When tetragonal RbLiWO4 [I-4, tetragonal] (fixed CsLiWO4 cell) is calculated with GW (G0W0@r2SCAN), the calculated minimum direct energy gap is 6.899 eV. When hexagonal Ba2SrBr6 [P-62m, hexagonal] is calculated with r2SCAN meta-GGA, the lowest ω_opt(Γ) (< 0 if imaginary) is 49.81 cm⁻¹, the mean clamped-ion dielectric constant is 3.489, the long-wavelength index of refraction (isotropic average) is 1.868 and the optical anisotropy Δn (ne − no) is -0.033. We ran GGA-PBEsol on MoIn [P21/m] and found that its cell volume per atom is 18.2 Å³/atom. We ran PET-MAD-S 1.6+D3(BJ) (machine-learned potential) on La2SeF2Cl2 [R-3m] (+1.2% uniaxial strain along [1-100]) and found that its cell volume per atom is 22.3 Å³/atom. When Ba6S5Te [C2/m] (+4.5% shear strain between [001] and [010]) is calculated with GGA-PBEsol, the lowest ω_opt(Γ) (< 0 if imaginary) is 59.70 cm⁻¹, the mean clamped-ion dielectric constant is 5.271 and the long-wavelength index of refraction (isotropic average) is 2.296. We ran PET-OMAD-S (machine-learned potential) on tetragonal In2Al3N5 [I-4m2, tetragonal] and found that its E_f is -0.84 eV atom⁻¹. We ran GGA-PBEsol on orthorhombic Hf3TiCN3 [Pmmm, orthorhombic] (remark: without LO-TO splitting) and found that its highest-frequency Γ mode without LO–TO splitting is 655 cm⁻¹. When cubic CrCu3Te4 [P-43m, cubic] is calculated with MACE-MPA-0 (machine-learned potential), the E_f is -0.13 eV atom⁻¹. We ran GGA-PBEsol on CaIn2PbBr6 [R3] (-3% uniaxial strain along [0001]) and found that its static k value is 14.6. When monoclinic HfZr2TiO8 [Pm, monoclinic] is calculated with GGA-PBEsol, the cell length a is 6.344 Å, the b-axis lattice constant is 3.947 Å, the lattice constant c is 9.462 Å, the density ρ is 3.763 g/cm³, the average nearest-neighbor distance is 1.931 Å and the β angle of the conventional unit cell is 90.07 °. When orthorhombic Eu2Pd3 [Immm, orthorhombic] is calculated with HISS, the cell volume per atom is 23.1 Å³/atom. We ran GGA-PBEsol on tetragonal Cs2TlVSe4 [I-42m, tetragonal] (at a pressure of 2 GPa) (remark: without LO-TO splitting) and found that its highest-frequency Γ mode without LO–TO splitting is 388 cm⁻¹. When cubic cesium platinide [Fm-3m, cubic] is calculated with PET-MAD-S 1.6+D3(BJ) (machine-learned potential), the κl,avg (300 K) is 0.981 W/m-K and the isotropic average of the lattice thermal conductivity tensor at room temperature in the absence of isotopic disorder is 0.982 W/m-K. When tetragonal YBiO2I2 [P4mm, tetragonal] ((001) plane strained biaxially by +3%, remaining dimensions unchanged) is calculated with evGW@r2SCAN, the calculated minimum direct energy gap is 3.705 eV. When orthorhombic ZrTa2Pd3Zn6 [Imm2, orthorhombic] is calculated with r2SCAN+rVV10, the cell volume per atom is 15.2 Å³/atom. We ran HSE06 hybrid DFT on orthorhombic Zr5Ir [Cmmm, orthorhombic] (fixed Nb5Ir cell) and found that its calculated VBM–CBM gap is 0.00 eV. When Mg4LaCd [P4/mmm] is calculated with r2SCAN+rVV10, the cell volume per atom is 24.3 Å³/atom. We ran r2SCAN+SOC on hexagonal Sc2PBi [P63/mmc, hexagonal] (+1% isotropic strain within the (11-20) plane) and found that its calculated VBM–CBM gap is 0.00 eV. We ran PBEsol+DMFT on cubic TaRu3 [Pm-3m, cubic] and found that its maximum long-time d-shell magnetic moment in the paramagnetic phase is 0.142 μ_B, its largest instantaneous d-shell magnetic moment is 1.548 μ_B and its effective mass enhancement is 1.200. We ran GGA-PBEsol on monoclinic Ga4PAs3 [Pm, monoclinic] and found that its K0 is 73 GPa. We ran GGA-PBEsol on TaRhNi4 [F-43m] (-1.5% biaxial strain in the (001) plane) and found that its lowest ω_opt(Γ) (< 0 if imaginary) is 111.5 cm⁻¹. We ran PET-OMat-S (machine-learned potential) on monoclinic Al3BN2Sb2 [Cm, monoclinic] and found that its lowest ω_opt(Γ) (< 0 if imaginary) is 79.82 cm⁻¹. When tetragonal Sc2S [P4/nmm, tetragonal] is calculated with HSE06 hybrid DFT (remark: doubtful: it includes the strain energy of another functional's geometry), the E_f is -1.38 eV atom⁻¹. When MgHg5S3Se3 [P3m1] is calculated with WC, the cell volume per atom is 26.8 Å³/atom.